crystal	space group	functional	shear modulus of elasticity [GPa]	Young's modulus E [GPa]	experiment
rhombohedral aluminum(III) oxide	R-3	r2SCAN	130	329	Al2O3 (corundum, R-3c): Young's modulus 400 GPa; Al2O3 (α (corundum), R-3c): shear modulus 162 GPa (ceramic, 99.9% pure)
wurtzite magnesium telluride	-	r²SCAN+rVV10	13	34	-
trigonal SrCu2S2	P-3m1	r2SCAN	30	80	-
orthorhombic BaYAgSe3	Cmcm	r²SCAN+rVV10	27	69	-
tetragonal FeCo8	I4/mmm	r2SCAN	81	215	-
orthorhombic ZnSn2O5	Cmcm	r2SCAN	58	155	-
orthorhombic HfTa3Si2	Fmm2	r2SCAN	130	322	-
trigonal Mg3BiSb	P3m1	r2SCAN	18	47	-